First-principles data

- ordered In₀.₅Al₀.₂₅Ga₀.₂₅Sb (Pm), 1 + 1 superlattice: SCAN (remark: doubtful: it includes the strain energy of another functional's geometry) E_form -0.2 eV per atom
- Sc-Ta-Au-Ag compound Sc₂Ta₂AuAg (Cm): DFT (PBE) E_form -0.1 eV per atom
- In₃NAs₂ (Imm2): PBE+D3 E_form -0.1 eV per atom
- zirconium tantalum silicide ZrTaSi₂ (Pmn2₁): vdW-DF-cx E_form -0.7 eV per atom
- Co2NiPtGe2Si2 (Pmm2), 1 + 1 superlattice: optB88-vdW (remark: doubtful: it includes the strain energy of another functional's geometry) E_form -0.2 eV per atom
- PtPdTe2Se2 (P2), 2 + 2 superlattice: AM05 E_form -0.3 eV per atom
- ordered In₀.₅Ga₀.₅Te, atomically thin sheet: PBE+D4 (remark: doubtful: it includes the strain energy of another functional's geometry) E_form -0.2 eV per atom
- Co-Ni-Cu compound CoNi₂Cu₃ (P3m1): DFT (PBEsol) E_form 0.0 eV per atom